orthorhombic Hf2TiNi2(001) [No. 71], d_slab = 8.4 Å; DFT (LDA) (remark: doubtful: it includes the strain energy of another functional's geometry); surface energy 2.31 J/m2
orthorhombic Ca3Cu2O5 [No. 71]; AM05; density of states within about 0.4 eV of the Fermi level 0.191 states/eV per atom